Ge(110) with a full layer of H, one on each top Ge atom, etch step (*Ge)GeF3 + F(g) → *Ge• + GeF4(g) (F• breaking the last Ge-Ge back bond; once the site has reacted with 2 HF), surface area of 1.36 nm² per cell by RPBE//r²SCAN+rVV10 (remark: r2SCAN+rVV10 missed its lab check on barriers; no saddle was found; semilocal DFT tends to lower or remove radicals' barriers) -> overall activation energy with desorption included, taken as the largest climb from any state to a later one 0.00 eV
H in-diffusion at the Si/Ti-terminated C54-TiSi2(131) surface, axes a < b < c, 1.4 H atoms/nm², from its most stable site up to 2.15 Å deep to that 2.15 to 4.3 Å deep by RPBE on rescaled rev-vdW-DF2 geometries (remark: not checked against measurements) -> overall activation barrier Ea (not ZPE-corrected) 0.38 eV
low-cristobalite SiO2(101) with 4.9 single silanol groups per square nanometre, reaction O-Ga(NMe2)2* + H → O-Ga(NMe2)(NMeCH2)* + H2 (hydrogen abstraction by a radical; following O-H* + Ga(NMe2)3 → O-Ga(NMe2)2* + HNMe2; the grafted Ga is bonded to one O and one OH of the surface), A = 1.63 nm² per surface cell by RPBE//r²SCAN+rVV10 (remark: not checked against measurements; includes a rearrangement after desorption) -> overall reaction barrier, maximum energy rise from any state to a subsequent state, including product desorption 0.05 eV
fluorinated m-ZrO2(-111), F areal density 18.0 × 10¹⁴ cm⁻², ligand transfer F* + Al(C2H5)3 → C2H5* + AlF(C2H5)2, which hands C2H5 to a top Zr atom (originally bonded to 5 F and 3 O), surface area of 1.33 nm² per cell by RPBE//r²SCAN+rVV10 (remark: r2SCAN+rVV10 missed its lab check on barriers; a higher saddle may lie on the way; a lower path may exist; a more strongly bound state lies off this path; the starting site has a lower form; the surface is metastable, as it has a lower form) -> overall activation energy with desorption included, taken as the largest climb from any state to a later one 1.00 eV